[PBEsol] 4H-SiC, C-site Ga, 4H, hexagonal carbon site, neutral defect with 1 unpaired electron (remark: rough, as its electronic state depends on the k-points; sensitive to a small gap between the defect's levels): spring constant for stretching between gallium and the closest silicon atom = 15.3 eV/Å², bond-stretching force constant between gallium and its 2nd closest silicon atom = 13.2 eV/Å², k_stretch(Ga–Si) for the 3rd–4th nearest Si = 12.5 eV/Å²